Simulation summary

crystal	symmetry	case	method	remark	workfunction [eV]
tetragonal Al2MnCr	#99	(110) surface, 6.1 Å thick layer	r²SCAN	-	4.62
Ru5Cr8	-	thin film exposing the (10-11) face, approx. thickness 8 Å, Ta instead of the outermost Cr	HISS	-	4.15
RuPtNi2	I-4m2	(100) surface, 3.6 Å film	GGA-PBEsol	-	5.34
orthorhombic Ni2TaHf3	#42	(110) surface, 8.8 Å thick layer	HSE	-	3.91
In2La6Sb	-	thin film exposing the (10-10) face, ~8 Å thick, indexed on the ordered crystal's axes, outermost In replaced by Zn	PBEsol+SOC	-	2.92
rhombohedral Mo2W3Ta2	#166	(10-11) surface, 11.4 Å thick layer	GGA-PBEsol	-	3.96
Mg4IrCu	P4/mmm	(110) surface, 9.1 Å film	r²SCAN	-	4.08
monoclinic Ni2Co2Ru	#12	(100) surface, 7.2 Å thick layer	r²SCAN	doubtful	4.71
rhombohedral Mo6V	#166	(10-11) surface, 3.7 Å thick layer	HSE12s	-	3.95
Au3Zr2Mg	-	thin film exposing the (101) face, ~12 Å slab cut parallel to {301} of the tetragonal parent structure, with Hg occupying the outermost Au sites	HSE	-	3.78
orthorhombic TiCuGe	#62	(010) surface, 5.7 Å thick layer	LDA	-	4.59
cubic CoRuMnV	#216	(110) surface, 4.1 Å thick layer	PBEsol+SOC	doubtful	4.57
tetragonal CoMn3	#139	(100) surface, 3.5 Å thick layer	HSE12	doubtful	3.67
monoclinic AgBa4Ge	#15	(001) surface, 9.2 Å thick layer	HISS	-	2.26
orthorhombic Sc2SiSe	#63	(001) surface, 7.4 Å thick layer	LDA	-	3.73
orthorhombic Pd2Mg5Sr	#71	(010) surface, 12.2 Å thick layer	GGA-PBEsol	-	3.25